Compound  Space group  System  Functional  Remark  Result
K3Ta2PbO9  P-3m1  Ba substituting for K (site 1 of 2), 1 in 6  DFT (r2SCAN)  -  near-Fermi-level density of states (DOS, window half-width ≈ 0.4 eV) 0.374 states/eV per atom
AlB2-type zirconium boride  P6/mmm  substitutional Na on the Zr site, Na doping level: 25%  DFT (r2SCAN)  -  cell parameter a 3.160 angstrom; lattice constant c 3.590 angstrom; avg. dopant–NN distance (12 neighbors) 2.564 angstrom; relative change in volume per atom 0.609 %
intermetallic TaMoIr3Co3  Amm2  -  HSE12  -  calculated bandgap energy 0.0 eV
Ga6Te3SeS2  Cm  ultrathin sheet, 2-layer  r2SCAN+D3(BJ)  -  average nearest-neighbour interatomic distance 2.450 angstrom; out-of-plane distance between the outermost atoms 12.83 angstrom; avg. interlayer spacing 7.464 angstrom
intermetallic Ba2Sr2Zn  Fmmm  -  DFT (r2SCAN)  -  cell parameter a 5.933 angstrom; lattice constant b 5.935 angstrom; lattice constant c 27.68 angstrom; mass density 3.512 g/cc; average nearest-neighbour interatomic distance 3.791 angstrom; average distance d_avg from Ba to the 13 nearest atoms 4.064 angstrom
intermetallic ZrNiAuAl (10-10)  P-3m1  slab thickness = 7.4 Å  DFT-PBEsol  -  E_vac − EF 4.1 eV
intermetallic WPd3 (1 0 0)  Pmmn  slab thickness = 4.5 Å  SevenNet-0 (machine-learned potential)  -  surface energy γ 2.0 J m-2
TiCoAl  I4mm  neutral Ti vacancy, 27-atom cell  DFT-PBEsol  -  near-Fermi-level density of states (DOS, window half-width ≈ 0.4 eV) 0.881 states/eV per atom
yttrium zirconium oxide (Y4Zr3O12)  P-1  substitutional H on the O site (site 1 of 6), 1/24 substitution  r2SCAN+D3(BJ)  -  net spin magnetization integrated over the cell 1 Bohr magnetons; maximum spin magnetic moment on a single atom 0.199 Bohr magnetons
intermetallic TiPd4Al3  R-3m  substitutional Sn on the Al site (site 1 of 2), 1/12 substitution  DFT (r2SCAN)  -  cell parameter a 4.382 angstrom; lattice constant c 21.43 angstrom; avg. dopant–NN distance (8 neighbors) 2.768 angstrom; relative change in volume per atom 1.719 %
intermetallic ScPdAuZn (1 1 0)  F-43m  slab thickness = 9.0 Å  DFT (LDA)  -  E_vac − EF 4.1 eV
eitelite Na2MgC2O6  -  substitutional Ga on the C site, 1/8 substitution  PET-OMat-S (machine-learned potential)  -  substitution energy 2.4 eV
trigonal potassium hexahydridosilicate (11-20)  -  slab thickness = 7.9 Å  DFT (r2SCAN)  -  surface energy γ 0.5 J m-2
YNi4Ga6  P-6m2  neutral Ni vacancy (9-fold site), 33-atom cell  DFT (r2SCAN)  -  average outward breathing displacement of the defect's nearest neighbours -0.034 angstrom; largest displacement magnitude among host-lattice atoms 0.106 angstrom
Nb2CSTe  P3m1  substitutional Bi on the Te site, 1/7 substitution  HSE06+D3(BJ)  -  calculated highest occupied to lowest unoccupied eigenvalue gap 0.000 eV
Ba2SbSnP  P21/m  -  PET-OMat-S (machine-learned potential)  doubtful: it relaxed to a cell whose proportions differ from the given one's by over 8%  lowest q = 0 optical phonon frequency ν_opt (minus sign if imaginary) 39.63 cm^-1
intermetallic Ti2TaRu6Al3  P-3m1  neutral vacant Al site (site 2 of 2), 36-atom cell, μi = μi(pure element)  r2SCAN+SOC  -  E_f 5.2 eV
K2H2AlOF5  Cmcm  substitutional Sn on the Al site, 1/4 substitution  r2SCAN+D3(BJ)  doubtful: it relaxed to a cell whose proportions differ from the given one's by over 8%  calculated largest Eg near the Fermi energy 3.465 eV; calculated highest occupied to lowest unoccupied eigenvalue gap 0.655 eV
intermetallic Sr2Ga3  Cmcm  -  SOGGA  doubtful: it includes the strain energy of another functional's geometry  E_form -0.4 eV per atom
CrZrCN  R3m  -  DFT-PBEsol  not the ground state  volume per atom 10 A^3/atom
δ-Al3Ni2  P-3m1  substitutional Zr on the Al site (6-fold site), 1/18 substitution  DFT (r2SCAN)  -  substitution energy 1.4 eV
La2GaAlSi4  Amm2  -  optB88-vdW  -  near-Fermi-level density of states (DOS, window half-width ≈ 0.4 eV) 0.435 states/eV per atom
Te4O9  R-3  Hf substituting for Te (6-fold site), 1 in 16  rVV10  -  substitution energy -5.1 eV
La3ZnN  -  (11-20) film, about 11 Å thick (on the ordered crystal's own axes)  PBEsol+SOC  -  near-Fermi-level density of states (DOS, window half-width ≈ 0.2 eV) 0.951 states/eV per atom